Simulation summary

1. Tl$_2$CuNiF$_6$ in P4/mbm, #127: r2SCAN+rVV10 maximum altermagnetic spin splitting 0.17 eV, average altermagnetic (AM) splitting of opposite-spin bands 0.017 eV, stabilization energy of the best altermagnetic state over the best non-altermagnetic state 8.3 meV per magnetic atom
2. CoTiO$_3$ (cobalt titanate) in R3c, #161: r2SCAN+U maximum altermagnetic spin splitting 0.18 eV, stabilization energy of the best altermagnetic state over the best non-altermagnetic state 3.6 meV per magnetic atom
3. MnFeVO6 in P21: r2SCAN+U maximum altermagnetic spin splitting 0.35 eV, average altermagnetic (AM) splitting of opposite-spin bands 0.080 eV, stabilization energy of the best altermagnetic state over the best non-altermagnetic state 4.7 meV per magnetic atom